Calculated properties

- bare amorphous Al₂O₃ surface, reaction [C6H5N]H* + Ru(EtCp)2 → [C6H5N]Ru(EtCp)* + EtCpH (Ru(EtCp)2 = bis(ethylcyclopentadienyl)ruthenium) at a full inhibitor layer of aniline (bound by aniline → C6H6N* + H*; 2.7 per nm²), less one molecule per cell,, 1.11 nm² cell, gas at 10 Pa: transition-state theory on ωB97M-V//r2SCAN+rVV10 (remark: not checked against measurements; crowded by its periodic images; one patch of a glass that a learned potential made; with estimated vibrations) log10(r_net / s⁻¹) per site at 150 °C, competing reactions neglected -36.3, log10(r_net / s⁻¹) per site at 250 °C, competing reactions neglected -27.3, log10(r_net / s⁻¹) per site at 350 °C, competing reactions neglected -22.9
- clean (0001) surface of cobalt, reaction [C4H9S]* + CoCp(CO)2 → [C4H9S]Co(C5H5)(CO)* + CO (CoCp(CO)2 = dicarbonyl(cyclopentadienyl)cobalt) at a full inhibitor layer of butanethiol (bound by BuSH → C4H9S* + ½ H2; 6.1 per nm²), 1.47 nm² cell, gas at 10 Pa: transition-state theory on r2SCAN+rVV10 (remark: not checked against measurements; from a constrained structure, not a true saddle; the final products' energy is unknown; with estimated vibrations) log10(r_net / s⁻¹) per site at 150 °C, competing reactions neglected -50.5, log10(r_net / s⁻¹) per site at 250 °C, competing reactions neglected -41.2, log10(r_net / s⁻¹) per site at 350 °C, competing reactions neglected -34.8
- clean (0001) surface of ruthenium, reaction [C8H20NSi]* + Ru(EtCp)2 → EtCp* + [C8H20NSi]Ru(EtCp)* (Ru(EtCp)2 = bis(ethylcyclopentadienyl)ruthenium) at a full inhibitor layer of (tert-butyl)(dimethylamino)dimethylsilane (bound by SiMe2(tBu)(NMe2) → SiC8H20N* + ½ H2; 1.9 per nm²), 1.57 nm² cell, gas at 10 Pa: transition-state theory on optB88-vdW//r2SCAN+rVV10 (remark: not checked against measurements; from a constrained structure, not a true saddle; the final products' energy is unknown; with estimated vibrations) log10(r_net / s⁻¹) per site at 150 °C, competing reactions neglected -56.4, log10(r_net / s⁻¹) per site at 250 °C, competing reactions neglected -45.9, log10(r_net / s⁻¹) per site at 350 °C, competing reactions neglected -38.8
- amorphous SiO₂ with 4.1×10¹⁴ OH/cm², reaction O-H* + MoCl5 → O-MoCl4* + HCl at a full inhibitor layer of (dimethylamino)dimethyl(3,3,3-trifluoropropyl)silane (bound by SiMe2(C2H4CF3)(NMe2) + H* → SiC5H10F3* + C2H7N; 2.1 per nm²), less one molecule per cell,, 1.45 nm² cell, gas at 10 Pa: transition-state theory on r2SCAN+rVV10 (remark: not checked against measurements; one patch of a glass that a learned potential made; the slab has a lower form; with estimated vibrations) log10(r_net / s⁻¹) per site at 250 °C, competing reactions neglected 0.0, log10(r_net / s⁻¹) per site at 400 °C, competing reactions neglected -0.2, log10(r_net / s⁻¹) per site at 550 °C, competing reactions neglected -0.3
- wurtzite-structure (B4) CoO(0001) with 5.7 bridging OH per nm², standing in for the native oxide of cobalt, reaction Mo(C6H6)2 → C12H11Mo* + H* (by C-H scission), 1.40 nm² cell, gas at 10 Pa: transition-state theory on optB88-vdW//r2SCAN+rVV10 (remark: r2SCAN+rVV10 missed its lab check on sticking probabilities; a lower path may exist; a structure isn't fully relaxed; the product can fall back, so it assumes a further step that takes 1 s; this method nearly closes the oxide's gap; with estimated vibrations) log10(r_net / s⁻¹) per site at 150 °C, competing reactions neglected -17.5, log10(r_net / s⁻¹) per site at 250 °C, competing reactions neglected -16.6, log10(r_net / s⁻¹) per site at 350 °C, competing reactions neglected -16.0, log10(r_net / s⁻¹) per site at 450 °C, competing reactions neglected -15.5
- clean (110) surface of tungsten, reaction Hf(MeCp)2Me2 → C14H19Hf* + H* (by C-H scission; Hf(MeCp)2Me2 = dimethylbis(methylcyclopentadienyl)hafnium) at a full inhibitor layer of butanethiol (bound by BuSH → C4H9S* + ½ H2; 6.1 per nm²), less one molecule per cell,, 1.48 nm² cell, gas at 10 Pa: transition-state theory on optB88-vdW//r2SCAN+rVV10 (remark: not checked against measurements; a product has no bond to the surface, and might desorb; assumes that the H is carried off; the reference layer relaxed to a lower form; with estimated vibrations) log10(r_net / s⁻¹) per site at 150 °C, competing reactions neglected -18.1, log10(r_net / s⁻¹) per site at 250 °C, competing reactions neglected -15.3, log10(r_net / s⁻¹) per site at 350 °C, competing reactions neglected -13.3
- clean (111) surface of copper, reaction HfCl4 → HfCl3* + Cl* at a full inhibitor layer of FC6H4NH2 (bound by FC6H4NH2 → C6H5NF* + ½ H2; 5.4 per nm²), less one molecule per cell,, 1.48 nm² cell, gas at 10 Pa: transition-state theory on rev-vdW-DF2//r2SCAN+rVV10 (remark: not checked against measurements; the inhibitors move aside, over an unknown barrier; the product can fall back, so it assumes a further step that takes 1 s; the top may be a constrained point on the way into the layer; with estimated vibrations) log10(r_net / s⁻¹) per site at 150 °C, competing reactions neglected -19.8, log10(r_net / s⁻¹) per site at 250 °C, competing reactions neglected -18.3, log10(r_net / s⁻¹) per site at 350 °C, competing reactions neglected -17.3
- clean CoSi₂(111) terminated by a Si-Co-Si trilayer, reaction MoCl5 → MoCl4* + Cl*, 1.10 nm² cell, gas at 10 Pa: transition-state theory on r2SCAN+rVV10 (remark: this method missed its lab check on sticking probabilities; a lower, reacted state exists; the product can fall back, so it assumes a further step that takes 1 s) log10(r_net / s⁻¹) per site at 150 °C, competing reactions neglected 2.0, log10(r_net / s⁻¹) per site at 250 °C, competing reactions neglected 1.6, log10(r_net / s⁻¹) per site at 350 °C, competing reactions neglected 1.4, log10(r_net / s⁻¹) per site at 450 °C, competing reactions neglected 1.2
- clean (110) surface of molybdenum, reaction [C4H9O3P]H* + MoF6 → [C4H9O3P]MoF5* + HF at a full inhibitor layer of butylphosphonic acid (bound by BuPO3H2 → PC4H10O3* + ½ H2; 5.9 per nm²), less one molecule per cell,, 1.54 nm² cell, gas at 10 Pa: transition-state theory on rev-vdW-DF2//r2SCAN+rVV10 (remark: not checked against measurements; each molecule is taken to wait as the bound ion; from a constrained structure, not a true saddle; the adsorbed precursor is ionized, so this holds only at about one per cell; the reference layer relaxed to a lower form; the top may be a constrained point on the way into the layer; with estimated vibrations) log10(r_net / s⁻¹) per site at 250 °C, competing reactions neglected -4.2, log10(r_net / s⁻¹) per site at 400 °C, competing reactions neglected -0.6, log10(r_net / s⁻¹) per site at 550 °C, competing reactions neglected 0.3
- rutile SnO₂(110) with 4.7 nm⁻² terminal OH and 4.7 nm⁻² bridging OH, reaction O-[C3H9Si]* + Hf(NMe2)4 → O-Hf(NMe2)3* + [C3H9Si]NMe2 (Hf(NMe2)4 = tetrakis(dimethylamido)hafnium) at a full inhibitor layer of (dimethylamino)trimethylsilane (bound by SiMe3(NMe2) + H* → SiC3H9* + C2H7N; 2.3 per nm²), less one molecule per cell,, 1.29 nm² cell, gas at 10 Pa: transition-state theory on optB88-vdW//r2SCAN+rVV10 (remark: not checked against measurements; from a constrained structure, not a true saddle; other bonds change too; sensitive to the slab's thickness; with estimated vibrations) log10(r_net / s⁻¹) per site at 150 °C, competing reactions neglected -26.5, log10(r_net / s⁻¹) per site at 250 °C, competing reactions neglected -21.8, log10(r_net / s⁻¹) per site at 350 °C, competing reactions neglected -19.2
- Si(100)-(2×1), with one H on each dimer atom, carrying the product of Si-H* + Ru(C6H6)(chd) → Si-Ru(C6H6)(chd·H)*, reaction Ru(C6H6)(chd·H)* + H2 → RuH(C6H6)* + chd·H2, 1.18 nm² cell, gas at 10 Pa: transition-state theory on r2SCAN+rVV10 (remark: not checked against measurements; a higher saddle may lie on the way; a lower path may exist; the saddle covers only part of the step) log10(r_net / s⁻¹) per site at 150 °C, competing reactions neglected -7.2, log10(r_net / s⁻¹) per site at 250 °C, competing reactions neglected -5.1, log10(r_net / s⁻¹) per site at 350 °C, competing reactions neglected -3.6, log10(r_net / s⁻¹) per site at 450 °C, competing reactions neglected -2.5
- hydroxylated monoclinic ZrO2(-111), with 4.5 bridging OH per nm², reaction O-H* + MoO2(acac)2 → O-MoO(OH)(acac)2* (MoO2(acac)2 = bis(acetylacetonato)dioxomolybdenum), 1.33 nm² cell, gas at 10 Pa: transition-state theory on ωB97M-V//r2SCAN+rVV10 (remark: r2SCAN+rVV10 missed its lab check on sticking probabilities; crowded by its periodic images; includes a rearrangement of the surface; other bonds change too; the product can fall back, so it assumes a further step that takes 1 s; with estimated vibrations) log10(r_net / s⁻¹) per site at 150 °C, competing reactions neglected -6.7, log10(r_net / s⁻¹) per site at 250 °C, competing reactions neglected -3.0, log10(r_net / s⁻¹) per site at 350 °C, competing reactions neglected -2.5, log10(r_net / s⁻¹) per site at 450 °C, competing reactions neglected -4.5
- amorphous HfO₂ with 6.7×10¹⁴ OH/cm², reaction [C2H3O2]* + Hf(NO3)4 → NO3* + [C2H3O2]Hf(NO3)3* at a full inhibitor layer of acetic acid (bound by AcOH + OH* → C2H3O2* + H2O; 6.7 per nm²), less one molecule per cell,, 1.19 nm² cell, gas at 10 Pa: transition-state theory on ωB97M-V//r2SCAN+rVV10 (remark: not checked against measurements; from a constrained structure, not a true saddle; one patch of a glass that a learned potential made; the product can fall back, so it assumes a further step that takes 1 s; with estimated vibrations) log10(r_net / s⁻¹) per site at 150 °C, competing reactions neglected -10.3, log10(r_net / s⁻¹) per site at 250 °C, competing reactions neglected -9.2, log10(r_net / s⁻¹) per site at 350 °C, competing reactions neglected -10.3
- amorphous Si3N4 with 4.3 NH2 and 4.3 NH per nm², reaction [C8H17O3P]H* + Hf(NMe2)4 → [C8H17O3P]Hf(NMe2)3* + HNMe2 (Hf(NMe2)4 = tetrakis(dimethylamido)hafnium) at a full inhibitor layer of octylphosphonic acid (bound by OctPO3H2 + NH2* → PC8H18O3* + NH3; 4.3 per nm²), less one molecule per cell,, 1.16 nm² cell, gas at 10 Pa: transition-state theory on HSE06-D3(BJ)//r2SCAN+rVV10 (remark: not checked against measurements; from a constrained structure, not a true saddle; its edge-sharing tetrahedra may be unusually reactive; one patch of a glass that a learned potential made; the reference layer relaxed to a lower form; the slab has a lower form; with estimated vibrations) log10(r_net / s⁻¹) per site at 150 °C, competing reactions neglected -15.4, log10(r_net / s⁻¹) per site at 250 °C, competing reactions neglected -13.7, log10(r_net / s⁻¹) per site at 350 °C, competing reactions neglected -12.6
- clean (110) surface of tantalum, reaction RuO4 → Ru* + O* + O* + O* + O* (in which further bonds part too), 1.23 nm² cell, gas at 10 Pa: transition-state theory on optB88-vdW//r2SCAN+rVV10 (remark: r2SCAN+rVV10 missed its lab check on sticking probabilities; a higher saddle may lie on the way; a lower, reacted state exists; a structure isn't fully relaxed; other bonds change too) log10(r_net / s⁻¹) per site at 150 °C, competing reactions neglected 4.3, log10(r_net / s⁻¹) per site at 250 °C, competing reactions neglected 4.3, log10(r_net / s⁻¹) per site at 350 °C, competing reactions neglected 4.2, log10(r_net / s⁻¹) per site at 450 °C, competing reactions neglected 4.2
- TiN(111) ending in a complete oxygen layer at the would-be nitrogen sites, with every third O atom bonded to H, reaction Ru(PhEt)(Et-chd) → C16H21Ru* + H* (by C-H scission; Ru(PhEt)(Et-chd) = (1-ethyl-1,4-cyclohexadiene)(ethylbenzene)ruthenium), 0.93 nm² cell, gas at 10 Pa: transition-state theory on rev-vdW-DF2//r2SCAN+rVV10 (remark: this method missed its lab check on sticking probabilities; crowded by its periodic images; the product can fall back, so it assumes a further step that takes 1 s; with estimated vibrations) log10(r_net / s⁻¹) per site at 150 °C, competing reactions neglected -31.7, log10(r_net / s⁻¹) per site at 250 °C, competing reactions neglected -29.0, log10(r_net / s⁻¹) per site at 350 °C, competing reactions neglected -27.1, log10(r_net / s⁻¹) per site at 450 °C, competing reactions neglected -25.7
- Ge(100)-(2×1):H with one H per dimer atom, reaction Ge-H* + Ru(tmm)(CO)3 → Ge-Ru(CO)3(tmm·H)* (Ru(tmm)(CO)3 = tricarbonyl(trimethylenemethane)ruthenium), 1.28 nm² cell, gas at 10 Pa: transition-state theory on HSE06-D3(BJ)//r2SCAN+rVV10 (remark: r2SCAN+rVV10 missed its lab check on sticking probabilities) log10(r_net / s⁻¹) per site at 150 °C, competing reactions neglected -12.2, log10(r_net / s⁻¹) per site at 250 °C, competing reactions neglected -9.7, log10(r_net / s⁻¹) per site at 350 °C, competing reactions neglected -8.0, log10(r_net / s⁻¹) per site at 450 °C, competing reactions neglected -6.8
- hydroxylated wurtzite ZnO(0001), with 5.6 bridging OH per nm², reaction O-H* + HfCl4 → O-HfCl3* + HCl at a full inhibitor layer of butanethiol (bound by BuSH + OH* → C4H9S* + H2O; 5.5 per nm²), less one molecule per cell,, 1.44 nm² cell, gas at 10 Pa: transition-state theory on optB88-vdW//r2SCAN+rVV10 (remark: not checked against measurements; from a constrained structure, not a true saddle; other bonds change too; the polar slab has an unscreened field; the top may be a constrained point on the way into the layer; with estimated vibrations) log10(r_net / s⁻¹) per site at 150 °C, competing reactions neglected -0.3, log10(r_net / s⁻¹) per site at 250 °C, competing reactions neglected -0.4, log10(r_net / s⁻¹) per site at 350 °C, competing reactions neglected -0.5
- model Ru native oxide: disordered RuO₂ overlayer on Ru(0001), 3.8 OH per nm², reaction Hf(NMe2)4 → C8H23HfN4* + H* (by C-H scission; Hf(NMe2)4 = tetrakis(dimethylamido)hafnium) at a full inhibitor layer of bis(dimethylamino)dimethylsilane (bound by SiMe2(NMe2)2 + H* → SiC4H12N* + C2H7N; 1.9 per nm²), 1.57 nm² cell, gas at 10 Pa: transition-state theory on rev-vdW-DF2//r2SCAN+rVV10 (remark: not checked against measurements; its electronic state is in doubt; one patch of a glass that a learned potential made; with estimated vibrations) log10(r_net / s⁻¹) per site at 150 °C, competing reactions neglected -9.5, log10(r_net / s⁻¹) per site at 250 °C, competing reactions neglected -8.7, log10(r_net / s⁻¹) per site at 350 °C, competing reactions neglected -8.1
- amorphous InGaZnO₄ with 6.9×10¹⁴ OH/cm², reaction Ru(PhEt)(Et-chd) → Ru(PhEt)* + Et-chd (Ru(PhEt)(Et-chd) = (1-ethyl-1,4-cyclohexadiene)(ethylbenzene)ruthenium), 1.16 nm² cell, gas at 10 Pa: transition-state theory on optB88-vdW//r2SCAN+rVV10 (remark: r2SCAN+rVV10 missed its lab check on sticking probabilities; a lower path may exist; crowded by its periodic images; one patch of a glass that a learned potential made; the saddle may be that of another motion; the slab has a lower form; with estimated vibrations) log10(r_net / s⁻¹) per site at 150 °C, competing reactions neglected -4.8, log10(r_net / s⁻¹) per site at 250 °C, competing reactions neglected -3.4, log10(r_net / s⁻¹) per site at 350 °C, competing reactions neglected -3.0, log10(r_net / s⁻¹) per site at 450 °C, competing reactions neglected -2.7
- hydroxylated hexagonal La₂O₃(0001) (10.0 OH/nm²), reaction [C6H6N]* + Ru(EtCp)2 → EtCp* + [C6H6N]Ru(EtCp) (Ru(EtCp)2 = bis(ethylcyclopentadienyl)ruthenium) at a full inhibitor layer of aniline (bound by aniline + OH* → C6H6N* + H2O; 3.3 per nm²), 1.20 nm² cell, gas at 10 Pa: transition-state theory on HSE06-D3(BJ)//r2SCAN+rVV10 (remark: not checked against measurements; from a constrained structure, not a true saddle; the final products' energy is unknown; the slab has a lower form; the surface has many forms, and lower ones may exist; with estimated vibrations) log10(r_net / s⁻¹) per site at 150 °C, competing reactions neglected -63.1, log10(r_net / s⁻¹) per site at 250 °C, competing reactions neglected -51.3, log10(r_net / s⁻¹) per site at 350 °C, competing reactions neglected -43.3
- pristine TiC(100), reaction Hf(NMe2)4 → C8H23HfN4* + H* (by C-H scission; Hf(NMe2)4 = tetrakis(dimethylamido)hafnium) at a full inhibitor layer of butanethiol (bound by BuSH → C4H9S* + H*; 2.5 per nm²), less one molecule per cell,, 1.21 nm² cell, gas at 10 Pa: transition-state theory on rev-vdW-DF2//r2SCAN+rVV10 (remark: not checked against measurements; crowded by its periodic images; the product can fall back, so it assumes a further step that takes 1 s; with estimated vibrations) log10(r_net / s⁻¹) per site at 150 °C, competing reactions neglected -24.1, log10(r_net / s⁻¹) per site at 250 °C, competing reactions neglected -21.1, log10(r_net / s⁻¹) per site at 350 °C, competing reactions neglected -20.7
- amorphous TiO₂ with 4.1×10¹⁴ OH/cm², reaction [C5H7O2]* + TiCl4 → Cl* + [C5H7O2]TiCl3* at a full inhibitor layer of acetylacetone (enol) (bound by Hacac + OH* → C5H7O2* + H2O; 2.0 per nm²), less one molecule per cell,, 1.46 nm² cell, gas at 10 Pa: transition-state theory on optB88-vdW//r2SCAN+rVV10 (remark: not checked against measurements; from a constrained structure, not a true saddle; one patch of a glass that a learned potential made; the product can fall back, so it assumes a further step that takes 1 s; with estimated vibrations) log10(r_net / s⁻¹) per site at 150 °C, competing reactions neglected -7.9, log10(r_net / s⁻¹) per site at 250 °C, competing reactions neglected -8.9, log10(r_net / s⁻¹) per site at 350 °C, competing reactions neglected -9.6